Relaxed structures from a DFT study of Zn at the Σ11 (113)[1-10] symmetric tilt grain boundary in bcc Mo

They can include metastable forms and reference structures, such as a clean host or a free molecule. Learned potentials proposed many of the starting structures, and made any amorphous part.

A periodic cell (Mo167Zn), relaxed in r2SCAN with the first 24 atoms held:
168
Lattice="6.6838 7.3892 0 -6.6838 7.3892 0 0 0 27.1508" pbc="T T T"
Mo -1.114 4.393 0.204
Mo 3.342 4.393 0.204
Mo -5.57 7.175 0.159
Mo -1.114 7.175 0.159
Mo 3.342 7.175 0.159
Mo 1.114 11.782 0.204
Mo -1.114 1.754 0.411
Mo -3.342 9.143 0.411
Mo 1.114 9.143 0.411
Mo -3.342 6.43 1.465
Mo 1.114 6.43 1.465
Mo 5.57 6.43 1.465
Mo -3.342 3.718 1.669
Mo 1.114 3.717 1.669
Mo -1.114 11.107 1.669
Mo -5.57 8.432 25.178
Mo -1.114 8.432 25.178
Mo 3.342 8.432 25.178
Mo 1.114 3.627 25.896
Mo -1.114 11.016 25.896
Mo 3.342 11.016 25.896
Mo -3.342 6.364 26.037
Mo 1.114 6.364 26.037
Mo 5.57 6.364 26.037
Mo -5.57 8.523 2.29
Mo -1.114 8.523 2.29
Mo 3.342 8.525 2.287
Mo -1.115 5.725 2.756
Mo 3.341 5.725 2.758
Mo 1.113 13.114 2.757
Mo -1.115 3.084 3.093
Mo -3.342 10.473 3.094
Mo 1.112 10.474 3.093
Mo -3.342 7.802 3.666
Mo 1.113 7.804 3.66
Mo 5.57 7.804 3.661
Mo -3.343 5.061 4.151
Mo 1.113 5.059 4.154
Mo -1.116 12.449 4.154
Mo 1.115 2.421 4.581
Mo -1.115 9.81 4.581
Mo 3.343 9.811 4.58
Mo -5.57 7.105 5.084
Mo -1.114 7.105 5.084
Mo 3.342 7.107 5.08
Mo -1.113 4.422 5.558
Mo 3.341 4.419 5.561
Mo 1.112 11.811 5.558
Mo -1.113 1.755 6.005
Mo -3.342 9.145 6.006
Mo 1.114 9.144 6.005
Mo -3.341 6.449 6.501
Mo 1.116 6.45 6.492
Mo 5.57 6.45 6.491
Mo -3.341 3.763 6.976
Mo 1.116 3.759 6.982
Mo -1.115 11.147 6.982
Mo -5.568 8.465 7.46
Mo -1.115 8.465 7.46
Mo 3.342 8.464 7.453
Mo 3.343 5.767 7.94
Mo -1.116 5.768 7.95
Mo 1.117 13.158 7.95
Mo -1.115 3.102 8.397
Mo -3.341 10.482 8.418
Mo 1.117 10.491 8.397
Mo -3.341 7.818 8.863
Mo 1.11 7.815 8.856
Mo 5.576 7.815 8.856
Mo -3.342 5.103 9.374
Mo 1.115 5.095 9.368
Mo -1.115 12.483 9.367
Mo 1.119 2.467 9.825
Mo -1.116 9.855 9.825
Mo 3.343 9.871 9.806
Mo -5.562 7.099 10.277
Mo -1.121 7.099 10.275
Mo 3.343 7.107 10.258
Mo -1.103 4.443 10.905
Mo 3.344 4.428 10.894
Mo 1.106 11.833 10.903
Mo -1.117 1.802 11.184
Mo -3.341 9.155 11.246
Mo 1.12 9.191 11.185
Mo -3.342 6.374 11.624
Mo 1.134 6.375 11.602
Mo 5.552 6.374 11.601
Mo -3.34 3.812 12.315
Mo 1.111 3.802 12.334
Mo -1.108 11.19 12.332
Mo -1.083 8.446 12.477
Mo -5.599 8.45 12.478
Mo 3.343 8.459 12.458
Mo 1.134 7.654 13.725
Mo 5.553 7.653 13.725
Zn -3.341 7.789 13.728
Mo -1.123 3.035 13.782
Mo 1.125 10.423 13.782
Mo -3.34 10.467 13.78
Mo 3.342 5.658 14.006
Mo -1.207 5.721 14.099
Mo 1.209 13.11 14.092
Mo -5.583 8.338 15.027
Mo -1.099 8.338 15.026
Mo 3.344 8.368 15.045
Mo 1.112 3.684 15.241
Mo -1.109 11.074 15.24
Mo 3.343 11.053 15.253
Mo -3.341 6.255 15.777
Mo 1.118 6.259 15.844
Mo 5.569 6.259 15.845
Mo -1.115 1.671 16.338
Mo -3.341 9.029 16.276
Mo 1.118 9.06 16.337
Mo -1.11 4.314 16.657
Mo 3.343 4.308 16.674
Mo 1.112 11.703 16.658
Mo -5.566 6.981 17.226
Mo -1.116 6.981 17.226
Mo 3.343 6.982 17.229
Mo 1.116 2.335 17.712
Mo -1.112 9.724 17.711
Mo 3.344 9.732 17.734
Mo -3.342 4.975 18.15
Mo 1.115 4.976 18.148
Mo -1.115 12.365 18.148
Mo -3.341 7.684 18.631
Mo 1.109 7.68 18.645
Mo 5.576 7.68 18.644
Mo -1.115 2.98 19.128
Mo -3.341 10.362 19.104
Mo 1.116 10.369 19.127
Mo -1.116 5.65 19.565
Mo 3.343 5.649 19.573
Mo 1.117 13.039 19.566
Mo -5.568 8.344 20.058
Mo -1.116 8.343 20.059
Mo 3.342 8.341 20.064
Mo 1.116 3.644 20.541
Mo -1.116 11.033 20.541
Mo 3.342 11.038 20.552
Mo -3.342 6.327 21.014
Mo 1.112 6.329 21.021
Mo 5.571 6.329 21.02
Mo -1.112 1.639 21.506
Mo -3.341 9.029 21.505
Mo 1.114 9.028 21.505
Mo -1.114 4.308 21.966
Mo 3.342 4.306 21.962
Mo 1.112 11.698 21.965
Mo -5.57 6.983 22.421
Mo -1.113 6.982 22.42
Mo 3.342 6.984 22.425
Mo 1.116 2.313 22.936
Mo -1.115 9.702 22.935
Mo 3.342 9.703 22.937
Mo -3.343 4.943 23.383
Mo 1.114 4.939 23.38
Mo -1.116 12.328 23.381
Mo -3.342 7.694 23.824
Mo 1.113 7.695 23.829
Mo 5.571 7.695 23.829
Mo -1.115 2.976 24.465
Mo -3.342 10.365 24.467
Mo 1.113 10.366 24.465
Mo -1.113 5.622 24.765
Mo 3.343 5.621 24.764
Mo 1.114 13.011 24.765

A periodic cell (Mo167Zn), relaxed in r2SCAN with the first 24 atoms held:
168
Lattice="6.6838 7.3892 0 -6.6838 7.3892 0 0 0 27.1508" pbc="T T T"
Mo -1.114 4.393 0.204
Mo 3.342 4.393 0.204
Mo -5.57 7.175 0.159
Mo -1.114 7.175 0.159
Mo 3.342 7.175 0.159
Mo 1.114 11.782 0.204
Mo -1.114 1.754 0.411
Mo -3.342 9.143 0.411
Mo 1.114 9.143 0.411
Mo -3.342 6.43 1.465
Mo 1.114 6.43 1.465
Mo 5.57 6.43 1.465
Mo -3.342 3.718 1.669
Mo 1.114 3.717 1.669
Mo -1.114 11.107 1.669
Mo -5.57 8.432 25.178
Mo -1.114 8.432 25.178
Mo 3.342 8.432 25.178
Mo 1.114 3.627 25.896
Mo -1.114 11.016 25.896
Mo 3.342 11.016 25.896
Mo -3.342 6.364 26.037
Mo 1.114 6.364 26.037
Mo 5.57 6.364 26.037
Mo -5.57 8.521 2.289
Mo -1.114 8.522 2.289
Mo 3.342 8.522 2.288
Mo -1.116 5.724 2.755
Mo 3.341 5.725 2.756
Mo 1.113 13.113 2.757
Mo -1.115 3.083 3.092
Mo -3.343 10.472 3.092
Mo 1.113 10.472 3.091
Mo -3.342 7.801 3.663
Mo 1.114 7.801 3.662
Mo 5.57 7.801 3.663
Mo -3.343 5.058 4.154
Mo 1.113 5.057 4.153
Mo -1.115 12.448 4.154
Mo 1.114 2.417 4.58
Mo -1.113 9.809 4.578
Mo 3.343 9.809 4.578
Mo -5.57 7.105 5.083
Mo -1.114 7.104 5.081
Mo 3.342 7.104 5.081
Mo -1.113 4.419 5.558
Mo 3.341 4.419 5.558
Mo 1.114 11.81 5.559
Mo -1.113 1.752 6.007
Mo -3.343 9.142 6.007
Mo 1.115 9.144 6.004
Mo -3.342 6.447 6.494
Mo 1.115 6.448 6.492
Mo 5.572 6.447 6.494
Mo -3.341 3.758 6.98
Mo 1.115 3.757 6.979
Mo -1.113 11.147 6.98
Mo -5.569 8.46 7.463
Mo -1.115 8.463 7.454
Mo 3.345 8.464 7.454
Mo -1.113 5.764 7.942
Mo 3.343 5.764 7.942
Mo 1.115 13.152 7.945
Mo -1.11 3.097 8.4
Mo -3.341 10.486 8.401
Mo 1.116 10.488 8.397
Mo -3.345 7.809 8.864
Mo 1.115 7.816 8.852
Mo 5.576 7.809 8.864
Mo -3.344 5.094 9.373
Mo 1.115 5.096 9.367
Mo -1.111 12.484 9.373
Mo 1.116 2.465 9.822
Mo -1.116 9.854 9.815
Mo 3.349 9.854 9.815
Mo -5.568 7.101 10.293
Mo -1.115 7.105 10.261
Mo 3.346 7.105 10.261
Mo -1.109 4.437 10.892
Mo 3.342 4.436 10.893
Mo 1.117 11.826 10.89
Mo -1.096 1.789 11.205
Mo -3.355 9.178 11.205
Mo 1.116 9.178 11.193
Mo -3.337 6.376 11.635
Mo 1.116 6.378 11.603
Mo 5.568 6.377 11.636
Mo -3.339 3.791 12.317
Mo 1.116 3.814 12.319
Mo -1.113 11.18 12.316
Mo -1.13 8.437 12.466
Mo 3.363 8.438 12.467
Mo -5.568 8.471 12.519
Mo 1.118 7.643 13.731
Mo -1.125 3.04 13.785
Mo -3.365 7.64 13.755
Mo 5.6 7.641 13.756
Mo -3.329 10.426 13.785
Mo 1.115 10.426 13.764
Mo -1.146 5.675 13.945
Mo 3.376 5.674 13.94
Mo 1.114 13.081 13.871
Mo -1.093 8.379 15.041
Mo 3.328 8.379 15.041
Zn -5.567 8.347 15.115
Mo 1.118 3.718 15.231
Mo -1.101 11.091 15.236
Mo 3.333 11.091 15.238
Mo 1.116 6.259 15.837
Mo -3.359 6.287 15.873
Mo 5.59 6.288 15.874
Mo -1.148 1.68 16.316
Mo -3.304 9.069 16.316
Mo 1.115 9.079 16.341
Mo -1.119 4.327 16.652
Mo 3.351 4.328 16.653
Mo 1.116 11.706 16.662
Mo -1.106 6.983 17.225
Mo 3.337 6.984 17.226
Mo -5.568 6.964 17.296
Mo 1.117 2.31 17.636
Mo -1.11 9.737 17.727
Mo 3.343 9.737 17.727
Mo -3.327 4.982 18.149
Mo 1.115 4.983 18.143
Mo -1.127 12.371 18.149
Mo 1.115 7.682 18.643
Mo -3.341 7.693 18.654
Mo 5.571 7.693 18.654
Mo -1.108 2.983 19.121
Mo -3.346 10.373 19.12
Mo 1.116 10.38 19.137
Mo -1.111 5.647 19.568
Mo 3.341 5.648 19.569
Mo 1.115 13.042 19.572
Mo -1.115 8.345 20.055
Mo 3.345 8.345 20.056
Mo -5.569 8.356 20.07
Mo 1.115 3.637 20.517
Mo -1.112 11.039 20.545
Mo 3.341 11.039 20.545
Mo -3.342 6.332 21.02
Mo 1.115 6.334 21.023
Mo 5.571 6.332 21.02
Mo -1.113 1.645 21.508
Mo -3.341 9.035 21.508
Mo 1.115 9.029 21.508
Mo -1.113 4.309 21.964
Mo 3.341 4.309 21.963
Mo 1.114 11.699 21.979
Mo -5.569 6.985 22.418
Mo -1.113 6.985 22.422
Mo 3.342 6.984 22.423
Mo 1.115 2.317 22.939
Mo -1.116 9.701 22.936
Mo 3.345 9.701 22.936
Mo -3.341 4.94 23.383
Mo 1.114 4.938 23.375
Mo -1.116 12.328 23.383
Mo -3.343 7.695 23.828
Mo 1.114 7.698 23.831
Mo 5.57 7.695 23.828
Mo -1.115 2.976 24.47
Mo -3.343 10.366 24.47
Mo 1.114 10.366 24.464
Mo -1.112 5.623 24.765
Mo 3.341 5.623 24.765
Mo 1.114 13.013 24.773

A periodic cell (Mo167Zn), relaxed in r2SCAN with the first 24 atoms held:
168
Lattice="6.6838 7.3892 0 -6.6838 7.3892 0 0 0 27.1508" pbc="T T T"
Mo -1.114 4.393 0.204
Mo 3.342 4.393 0.204
Mo -5.57 7.175 0.159
Mo -1.114 7.175 0.159
Mo 3.342 7.175 0.159
Mo 1.114 11.782 0.204
Mo -1.114 1.754 0.411
Mo -3.342 9.143 0.411
Mo 1.114 9.143 0.411
Mo -3.342 6.43 1.465
Mo 1.114 6.43 1.465
Mo 5.57 6.43 1.465
Mo -3.342 3.718 1.669
Mo 1.114 3.717 1.669
Mo -1.114 11.107 1.669
Mo -5.57 8.432 25.178
Mo -1.114 8.432 25.178
Mo 3.342 8.432 25.178
Mo 1.114 3.627 25.896
Mo -1.114 11.016 25.896
Mo 3.342 11.016 25.896
Mo -3.342 6.364 26.037
Mo 1.114 6.364 26.037
Mo 5.57 6.364 26.037
Mo -5.57 8.515 2.295
Mo -1.114 8.516 2.292
Mo 3.342 8.517 2.291
Mo 1.113 13.109 2.748
Mo -1.114 5.716 2.755
Mo 3.34 5.716 2.756
Mo -1.115 3.073 3.091
Mo -3.343 10.462 3.091
Mo 1.113 10.463 3.094
Mo -3.342 7.788 3.665
Mo 1.114 7.79 3.661
Mo 5.57 7.788 3.665
Mo -3.342 5.044 4.151
Mo 1.113 5.041 4.157
Mo -1.116 12.433 4.151
Mo 1.114 2.405 4.577
Mo -1.116 9.792 4.577
Mo 3.345 9.792 4.577
Mo -5.57 7.086 5.089
Mo -1.113 7.086 5.081
Mo 3.341 7.086 5.08
Mo 1.114 11.791 5.543
Mo -1.112 4.399 5.558
Mo 3.341 4.399 5.558
Mo -1.113 1.733 6.009
Mo -3.342 9.122 6.009
Mo 1.115 9.119 6.007
Mo -3.342 6.425 6.495
Mo 1.116 6.428 6.489
Mo 5.573 6.426 6.495
Mo -3.342 3.736 6.977
Mo 1.115 3.721 7.001
Mo -1.112 11.125 6.976
Mo -5.568 8.443 7.449
Mo -1.116 8.436 7.455
Mo 3.346 8.436 7.455
Mo -1.109 5.734 7.941
Mo 3.341 5.734 7.94
Mo 1.116 13.13 7.95
Mo -1.107 3.066 8.401
Mo -3.345 10.456 8.401
Mo 1.116 10.465 8.385
Mo -3.342 7.78 8.859
Mo 1.116 7.774 8.859
Mo 5.574 7.78 8.86
Mo -3.327 5.06 9.367
Mo 1.116 5.063 9.365
Mo -1.127 12.45 9.367
Mo -1.11 9.822 9.799
Mo 3.343 9.822 9.799
Mo 1.117 2.395 9.892
Mo -5.568 7.043 10.231
Mo -1.104 7.063 10.264
Mo 3.336 7.064 10.263
Mo -1.116 4.407 10.885
Mo 3.35 4.408 10.884
Mo 1.117 11.786 10.882
Mo -1.146 1.749 11.203
Mo -3.305 9.138 11.201
Mo 1.117 9.154 11.18
Mo -3.344 6.345 11.611
Mo 1.117 6.333 11.63
Mo 5.577 6.345 11.61
Mo -3.339 3.762 12.303
Mo 1.118 3.813 12.307
Mo -1.112 11.152 12.303
Zn -5.566 8.451 12.422
Mo -1.093 8.423 12.461
Mo 3.326 8.423 12.461
Mo -3.359 7.622 13.738
Mo 1.118 7.64 13.748
Mo 5.596 7.624 13.739
Mo -1.113 3.026 13.753
Mo -3.338 10.413 13.751
Mo 1.115 10.422 13.765
Mo 1.115 13.081 13.768
Mo -1.127 5.67 13.915
Mo 3.356 5.67 13.918
Mo -5.565 8.411 15.003
Mo -1.127 8.393 15.037
Mo 3.364 8.394 15.036
Mo -3.342 3.725 15.219
Mo 1.116 3.733 15.23
Mo -1.108 11.115 15.219
Mo -3.338 6.305 15.854
Mo 1.116 6.31 15.87
Mo 5.57 6.306 15.854
Mo -1.099 1.713 16.314
Mo -3.351 9.102 16.313
Mo 1.117 9.101 16.326
Mo -1.11 4.354 16.648
Mo 3.343 4.354 16.647
Mo 1.116 11.75 16.642
Mo -5.567 7.022 17.212
Mo -1.115 7.021 17.23
Mo 3.348 7.021 17.23
Mo 1.117 2.375 17.709
Mo -1.112 9.766 17.71
Mo 3.346 9.767 17.71
Mo -3.344 5.011 18.142
Mo 1.115 5.014 18.143
Mo -1.109 12.401 18.142
Mo -3.342 7.718 18.646
Mo 5.573 7.719 18.646
Mo 1.116 7.724 18.653
Mo -1.11 3.01 19.121
Mo -3.341 10.399 19.12
Mo 1.116 10.4 19.125
Mo -1.112 5.675 19.567
Mo 3.343 5.675 19.567
Mo 1.115 13.064 19.569
Mo -5.568 8.367 20.052
Mo -1.114 8.37 20.057
Mo 3.344 8.37 20.057
Mo 1.115 3.668 20.541
Mo -1.114 11.059 20.54
Mo 3.343 11.059 20.54
Mo -3.341 6.351 21.02
Mo 1.115 6.352 21.02
Mo 5.571 6.352 21.02
Mo -1.112 1.662 21.508
Mo -3.341 9.051 21.509
Mo 1.115 9.054 21.511
Mo -1.113 4.326 21.963
Mo 3.342 4.326 21.963
Mo 1.114 11.717 21.961
Mo -5.569 7 22.42
Mo -1.113 7.001 22.421
Mo 3.343 7 22.421
Mo 1.115 2.326 22.935
Mo -1.112 9.716 22.935
Mo 3.342 9.716 22.935
Mo -3.342 4.952 23.379
Mo 1.114 4.951 23.38
Mo -1.115 12.341 23.38
Mo -3.342 7.707 23.829
Mo 1.114 7.706 23.83
Mo 5.57 7.707 23.83
Mo -1.114 2.984 24.468
Mo -3.343 10.374 24.469
Mo 1.114 10.374 24.47
Mo -1.114 5.628 24.764
Mo 3.343 5.629 24.764
Mo 1.115 13.018 24.762

A periodic cell (Mo167Zn), relaxed in r2SCAN with the first 24 atoms held:
168
Lattice="6.6838 7.3892 0 -6.6838 7.3892 0 0 0 27.1508" pbc="T T T"
Mo -1.114 4.393 0.204
Mo 3.342 4.393 0.204
Mo -5.57 7.175 0.159
Mo -1.114 7.175 0.159
Mo 3.342 7.175 0.159
Mo 1.114 11.782 0.204
Mo -1.114 1.754 0.411
Mo -3.342 9.143 0.411
Mo 1.114 9.143 0.411
Mo -3.342 6.43 1.465
Mo 1.114 6.43 1.465
Mo 5.57 6.43 1.465
Mo -3.342 3.718 1.669
Mo 1.114 3.717 1.669
Mo -1.114 11.107 1.669
Mo -5.57 8.432 25.178
Mo -1.114 8.432 25.178
Mo 3.342 8.432 25.178
Mo 1.114 3.627 25.896
Mo -1.114 11.016 25.896
Mo 3.342 11.016 25.896
Mo -3.342 6.364 26.037
Mo 1.114 6.364 26.037
Mo 5.57 6.364 26.037
Mo -5.57 8.52 2.286
Mo -1.113 8.521 2.285
Mo 3.342 8.52 2.286
Mo -1.115 5.721 2.753
Mo 3.341 5.721 2.752
Mo 1.113 13.11 2.753
Mo -1.115 3.079 3.087
Mo -3.342 10.468 3.087
Mo 1.113 10.468 3.087
Mo -3.341 7.797 3.658
Mo 1.114 7.797 3.658
Mo 5.57 7.797 3.659
Mo -3.342 5.052 4.148
Mo 1.114 5.052 4.148
Mo -1.114 12.441 4.148
Mo 1.115 2.412 4.574
Mo -1.113 9.802 4.574
Mo 3.343 9.802 4.574
Mo -5.57 7.097 5.075
Mo -1.113 7.098 5.072
Mo 3.343 7.097 5.075
Mo -1.113 4.412 5.551
Mo 3.343 4.411 5.55
Mo 1.114 11.8 5.551
Mo -1.113 1.746 5.996
Mo -3.342 9.135 5.998
Mo 1.115 9.135 5.998
Mo -3.341 6.439 6.484
Mo 1.118 6.44 6.485
Mo 5.572 6.438 6.484
Mo -3.341 3.746 6.971
Mo 1.116 3.747 6.972
Mo -1.113 11.135 6.972
Mo -5.571 8.454 7.448
Mo -1.112 8.452 7.449
Mo 3.346 8.454 7.448
Mo -1.112 5.753 7.927
Mo 3.344 5.75 7.932
Mo 1.115 13.139 7.933
Mo -1.111 3.089 8.392
Mo -3.338 10.474 8.391
Mo 1.115 10.473 8.392
Mo -3.341 7.799 8.845
Mo 1.117 7.8 8.845
Mo 5.572 7.799 8.845
Mo -3.344 5.079 9.354
Mo 1.12 5.08 9.354
Mo -1.112 12.47 9.36
Mo 1.12 2.455 9.811
Mo -1.112 9.837 9.807
Mo 3.341 9.845 9.809
Mo -1.112 7.077 10.249
Mo -5.562 7.086 10.252
Mo 3.338 7.086 10.252
Mo -1.111 4.414 10.872
Mo 3.352 4.416 10.894
Mo 1.109 11.804 10.893
Mo -1.111 1.762 11.182
Mo -3.338 9.164 11.186
Mo 1.117 9.164 11.187
Mo -3.363 6.36 11.59
Mo 1.138 6.359 11.591
Mo 5.572 6.353 11.594
Mo -3.329 3.768 12.323
Mo 1.105 3.767 12.324
Mo -1.112 11.146 12.324
Mo -5.565 8.412 12.46
Mo -1.112 8.407 12.463
Mo 3.343 8.412 12.46
Zn -1.106 5.647 13.732
Mo -3.356 7.618 13.747
Mo 1.135 7.621 13.747
Mo 5.573 7.592 13.735
Mo -1.113 2.894 13.767
Mo -3.33 10.381 13.769
Mo 1.106 10.381 13.769
Mo 3.34 5.61 13.939
Mo 1.118 12.998 13.933
Mo -5.563 8.372 15.041
Mo 3.344 8.372 15.041
Mo -1.11 8.347 15.052
Mo -3.318 3.702 15.222
Mo 1.095 3.703 15.222
Mo -1.111 11.069 15.233
Mo -3.349 6.295 15.903
Mo 1.125 6.295 15.902
Mo 5.573 6.288 15.877
Mo -1.111 1.682 16.337
Mo -3.341 9.091 16.332
Mo 1.119 9.091 16.332
Mo 3.35 4.333 16.649
Mo 1.113 11.723 16.649
Mo -1.111 4.343 16.659
Mo -5.558 7.003 17.235
Mo 3.335 7.003 17.234
Mo -1.111 7.002 17.261
Mo 1.117 2.367 17.716
Mo -1.111 9.748 17.723
Mo 3.345 9.757 17.716
Mo -1.112 12.391 18.149
Mo -3.343 4.998 18.16
Mo 1.119 4.999 18.161
Mo -3.344 7.711 18.666
Mo 1.122 7.711 18.666
Mo 5.572 7.708 18.661
Mo -1.111 3.003 19.128
Mo -3.339 10.39 19.13
Mo 1.116 10.39 19.13
Mo -1.112 5.666 19.588
Mo 3.345 5.663 19.576
Mo 1.115 13.052 19.576
Mo -5.572 8.361 20.06
Mo -1.112 8.362 20.067
Mo 3.348 8.361 20.059
Mo 1.116 3.66 20.549
Mo -1.112 11.05 20.548
Mo 3.344 11.049 20.549
Mo -3.343 6.345 21.029
Mo 1.118 6.345 21.03
Mo 5.571 6.343 21.027
Mo -1.112 1.657 21.519
Mo -3.34 9.046 21.517
Mo 1.117 9.046 21.518
Mo -1.113 4.319 21.969
Mo 3.343 4.32 21.97
Mo 1.114 11.709 21.969
Mo -5.569 6.994 22.427
Mo -1.112 6.994 22.431
Mo 3.344 6.995 22.427
Mo 1.115 2.322 22.937
Mo -1.113 9.713 22.94
Mo 3.344 9.711 22.937
Mo -3.343 4.946 23.386
Mo 1.115 4.947 23.385
Mo -1.114 12.337 23.384
Mo -3.342 7.703 23.833
Mo 1.114 7.704 23.834
Mo 5.57 7.704 23.833
Mo -1.114 2.982 24.473
Mo -3.342 10.371 24.472
Mo 1.114 10.371 24.473
Mo -1.113 5.626 24.766
Mo 3.343 5.626 24.767
Mo 1.115 13.016 24.767

A periodic cell (Mo167Zn), relaxed in r2SCAN with the first 24 atoms held:
168
Lattice="6.6838 7.3892 0 -6.6838 7.3892 0 0 0 27.1508" pbc="T T T"
Mo -1.114 4.393 0.204
Mo 3.342 4.393 0.204
Mo -5.57 7.175 0.159
Mo -1.114 7.175 0.159
Mo 3.342 7.175 0.159
Mo 1.114 11.782 0.204
Mo -1.114 1.754 0.411
Mo -3.342 9.143 0.411
Mo 1.114 9.143 0.411
Mo -3.342 6.43 1.465
Mo 1.114 6.43 1.465
Mo 5.57 6.43 1.465
Mo -3.342 3.718 1.669
Mo 1.114 3.717 1.669
Mo -1.114 11.107 1.669
Mo -5.57 8.432 25.178
Mo -1.114 8.432 25.178
Mo 3.342 8.432 25.178
Mo 1.114 3.627 25.896
Mo -1.114 11.016 25.896
Mo 3.342 11.016 25.896
Mo -3.342 6.364 26.037
Mo 1.114 6.364 26.037
Mo 5.57 6.364 26.037
Mo -5.57 8.52 2.289
Mo -1.113 8.522 2.287
Mo 3.341 8.521 2.287
Mo -1.114 5.722 2.753
Mo 3.341 5.722 2.754
Mo 1.113 13.111 2.754
Mo -1.115 3.08 3.094
Mo -3.343 10.469 3.094
Mo 1.113 10.469 3.095
Mo -3.341 7.798 3.66
Mo 1.114 7.8 3.658
Mo 5.569 7.798 3.66
Mo -3.344 5.055 4.151
Mo 1.113 5.057 4.153
Mo -1.113 12.445 4.151
Mo 1.115 2.417 4.566
Mo -1.112 9.807 4.575
Mo 3.341 9.806 4.575
Mo -5.57 7.098 5.079
Mo -1.115 7.102 5.077
Mo 3.343 7.102 5.077
Mo -1.112 4.415 5.556
Mo 3.34 4.414 5.555
Mo 1.114 11.806 5.553
Mo -1.113 1.747 6.009
Mo -3.343 9.136 6.01
Mo 1.114 9.133 6.016
Mo -3.338 6.442 6.491
Mo 1.116 6.448 6.483
Mo 5.568 6.442 6.491
Mo 1.115 3.748 6.968
Mo -3.343 3.752 6.974
Mo -1.111 11.142 6.974
Mo -5.569 8.466 7.443
Mo -1.113 8.463 7.445
Mo 3.342 8.462 7.444
Mo -1.114 5.757 7.931
Mo 3.344 5.757 7.931
Mo 1.115 13.148 7.946
Mo -1.116 3.09 8.4
Mo -3.336 10.48 8.4
Mo 1.117 10.484 8.395
Mo -3.33 7.801 8.857
Mo 1.115 7.788 8.879
Mo 5.561 7.801 8.857
Mo 1.114 5.067 9.324
Mo -3.342 5.081 9.367
Mo -1.11 12.469 9.368
Mo 1.117 2.447 9.802
Mo -1.115 9.861 9.811
Mo 3.349 9.86 9.811
Mo -5.567 7.1 10.248
Mo -1.121 7.09 10.227
Mo 3.353 7.089 10.227
Mo -1.072 4.444 10.905
Mo 3.305 4.444 10.904
Mo 1.117 11.815 10.904
Mo -1.12 1.782 11.191
Mo -3.329 9.173 11.191
Mo 1.117 9.15 11.192
Zn 1.114 6.305 11.602
Mo -3.331 6.355 11.606
Mo 5.565 6.356 11.605
Mo 1.117 3.705 12.327
Mo -3.345 3.775 12.32
Mo -1.105 11.165 12.321
Mo -1.11 8.412 12.432
Mo 3.344 8.411 12.433
Mo -5.567 8.429 12.459
Mo -3.332 7.628 13.733
Mo 5.57 7.626 13.733
Mo -1.12 3.006 13.779
Mo 1.119 7.657 13.756
Mo -3.33 10.396 13.78
Mo 1.117 10.393 13.779
Mo -1.146 5.641 14.015
Mo 3.381 5.64 14.021
Mo 1.117 13.036 13.986
Mo -5.564 8.367 15.038
Mo -1.088 8.373 15.027
Mo 3.327 8.372 15.027
Mo -3.34 3.697 15.245
Mo 1.117 3.693 15.24
Mo -1.108 11.085 15.245
Mo 1.118 6.287 15.838
Mo -3.333 6.284 15.857
Mo 5.569 6.284 15.858
Mo -1.116 1.687 16.326
Mo -3.332 9.076 16.326
Mo 1.119 9.087 16.344
Mo -1.105 4.333 16.661
Mo 3.342 4.334 16.661
Mo 1.118 11.726 16.661
Mo -5.566 7.005 17.234
Mo -1.107 7.005 17.234
Mo 3.342 7.004 17.234
Mo 1.119 2.353 17.72
Mo -1.111 9.745 17.722
Mo 3.348 9.745 17.721
Mo -3.338 4.997 18.148
Mo 1.117 4.995 18.141
Mo -1.113 12.385 18.149
Mo -3.339 7.699 18.652
Mo 1.117 7.698 18.651
Mo 5.574 7.699 18.652
Mo -1.111 2.996 19.128
Mo -3.339 10.385 19.128
Mo 1.118 10.388 19.133
Mo -1.111 5.661 19.574
Mo 3.345 5.661 19.574
Mo 1.117 13.049 19.574
Mo -5.568 8.356 20.062
Mo -1.111 8.356 20.063
Mo 3.343 8.356 20.063
Mo 1.116 3.656 20.546
Mo -1.112 11.046 20.548
Mo 3.345 11.046 20.548
Mo -3.339 6.34 21.024
Mo 1.116 6.339 21.024
Mo 5.571 6.34 21.025
Mo -1.112 1.652 21.512
Mo -3.339 9.041 21.511
Mo 1.116 9.041 21.512
Mo -1.113 4.317 21.968
Mo 3.343 4.317 21.968
Mo 1.115 11.707 21.968
Mo -5.568 6.992 22.425
Mo -1.112 6.992 22.425
Mo 3.344 6.992 22.425
Mo 1.116 2.321 22.938
Mo -1.112 9.71 22.939
Mo 3.344 9.71 22.938
Mo -3.341 4.945 23.383
Mo 1.114 4.945 23.382
Mo -1.114 12.335 23.383
Mo -3.341 7.701 23.831
Mo 1.115 7.701 23.831
Mo 5.57 7.701 23.831
Mo -1.114 2.98 24.471
Mo -3.342 10.369 24.471
Mo 1.114 10.369 24.471
Mo -1.113 5.626 24.766
Mo 3.343 5.625 24.766
Mo 1.115 13.015 24.765
